{"formula": "Ge(100)-(2×1), with one H on each dimer atom, after replacing 3.1 H per nm² by Br", "case": "1.28 nm² cell", "xc": "r2SCAN+rVV10", "remark": "from a provisional projection", "⟨ICOHP⟩ of intact Ge–Ge back bonds, before modification, surface Ge sites taking up 1 added Br [eV]": -5.08, "bond-averaged ICOHP for intact back bonds from surface Ge with 1 added Br to neighboring Ge, after modification [eV]": -5.03}